Simulation summary

compound	symmetry	case	method	remark	result
orthorhombic ordered Mo0.5W0.5Co2Ni	Cmmm, no. 65	biaxially strained by +2.4% in the (010) plane	EAM (force field)	doubtful: it relaxed to a cell whose proportions differ from the given one's by over 8%	V/N 12 Å³ per atom
rhombohedral SrBiFeNbO6	R3, no. 146	-	PBEsol+U	-	magnetic moment 0.4 Bohr magnetons per atom